Computed values

Zr-Au-Cu compound Zr3Au3Cu2 (#189); PET-OMAD-S (machine-learned potential); shear modulus (Hill average): 57.81 GPa; Young's modulus (Hill average): 152.0 GPa; elastic constant C11: 234.4 GPa; elastic constant C12: 82.82 GPa; elastic constant C13: 115.5 GPa; elastic constant C33: 149.8 GPa
Na2Be2SbAs (P-6m2), 1 + 1 superlattice; PET-MAD-S 1.6 (machine-learned potential); shear modulus (Hill average): 29.19 GPa; Young's modulus (Hill average): 69.81 GPa; highest zone-centre vibration of the computed cell: 604.6 cm⁻¹; Poisson's ratio (Hill average): 0.196; longitudinal speed of sound in a polycrystal: 4.732 km/s; transverse speed of sound in a polycrystal: 2.911 km/s
NaGeAs (#186); PET-OMat-S (machine-learned potential); shear modulus (Hill average): 19.44 GPa; Young's modulus (Hill average): 48.69 GPa; elastic constant C11: 78.21 GPa; elastic constant C12: 18.47 GPa; elastic constant C13: 16.29 GPa; elastic constant C33: 45.86 GPa
NaScOsH6 (F-43m); PET-MAD-S 1.6 (machine-learned potential); shear modulus (Hill average): 46.79 GPa; Young's modulus (Hill average): 117.5 GPa; elastic constant C11: 150.1 GPa; elastic constant C12: 45.02 GPa; elastic constant C44: 43.30 GPa; Poisson's ratio (Hill average): 0.255
AlIn4PAs4 (#44); GGA-PBEsol; shear modulus (Hill average): 29.43 GPa; Young's modulus (Hill average): 75.99 GPa; Poisson's ratio (Hill average): 0.291; Vickers hardness (empirical estimate): 4.444 GPa; longitudinal speed of sound in a polycrystal: 4.411 km/s; transverse speed of sound in a polycrystal: 2.394 km/s
BaAgZnGa2 (I-4m2); PET-MAD-S 1.6 (machine-learned potential); shear modulus (Hill average): 24.75 GPa; Young's modulus (Hill average): 64.22 GPa; elastic constant C11: 95.50 GPa; elastic constant C12: 20.56 GPa; elastic constant C13: 43.62 GPa; elastic constant C33: 68.50 GPa
Au3AgTeSe (#8); rVV10; shear modulus (Hill average): 11.26 GPa; Young's modulus (Hill average): 29.93 GPa; highest zone-centre vibration of the computed cell: 199.2 cm⁻¹; energy of mixing from Ag4TeSe and Au4TeSe in the P4mm structure: -15.24 meV/atom; Poisson's ratio (Hill average): 0.330
TaCo3S4 (tantalum cobalt sulfide) (#215); MACE-MPA-0 (machine-learned potential) (remark: not the ground state); shear modulus (Hill average): 31.51 GPa; Young's modulus (Hill average): 81.29 GPa; elastic constant C11: 124.6 GPa; elastic constant C12: 34.45 GPa; elastic constant C44: 24.71 GPa; Poisson's ratio (Hill average): 0.290